First-principles data

Crystal & Case & Method & Shortest Ag–Te bond length, q = -2 [Å] & Displacement of Ag from the lattice site in charge state -2 [Å] \\
\hline
alpha-diantimony tritelluride & substitutional silver on the antimony site (Ag$_\text{Sb}$) & r2SCAN+rVV10 & 2.83 & 0.31 \\